At the r²SCAN level, Cs3P7 (P41, No. 76) shows a proportion of the positive part of the thermal expansion coefficient α at 300 K cancelled by phonons with Grüneisen parameter γ < 0, from the r2SCAN functional of 0.0 %.